Calculations on the (010) surface of HfNb2Sn (P21/m) (3.6 Å film) with HSE12s yield an average DOS within approximately ±0.2 eV of the Fermi level of 0.850 states/eV per atom.
Calculations on a (110)-oriented surface of tetragonal MgNbCo2 (P4/mmm) (6.4 Å film) with DFT-PBEsol yield an average DOS within approximately ±0.2 eV of the Fermi level of 0.741 states/eV per atom and a max. atomic spin moment ms of 0.000 μ_B.
Calculations on a slab model of the (110) surface of MgAgBi (about 12 Å thick, with Au for the outermost Ag) with BEEF-vdW yield an average DOS within approximately ±0.2 eV of the Fermi level of 0.266 states/eV per atom.
With optPBE-vdW, we obtain for a slab model of the (11-20) surface of HfTiNi2 (about 8 Å thick (on the ordered crystal's own axes), with Pt for the outermost Ni) an average DOS within approximately ±0.2 eV of the Fermi level of 0.938 states/eV per atom.
Calculations on a (100)-oriented surface of orthorhombic Ti2MoAl3 (Cmmm) (6.1 Å film) with DFT-PBEsol yield an average DOS within approximately ±0.2 eV of the Fermi level of 0.724 states/eV per atom.
Calculations on a (100)-oriented surface of orthorhombic ScGe2 (Cmcm) (3.9 Å film) with HISS yield an average DOS within approximately ±0.2 eV of the Fermi level of 0.679 states/eV per atom.
Calculations on a (0001)-oriented surface of trigonal CdSb2 (P-3m1) (5.5 Å film) with DFT (r2SCAN) (remark: doubtful) yield an average DOS within approximately ±0.2 eV of the Fermi level of 0.782 states/eV per atom.
With TM, we obtain for monoclinic Sr2Ag2In (C2/c) an average DOS within approximately ±0.2 eV of the Fermi level of 0.631 states/eV per atom.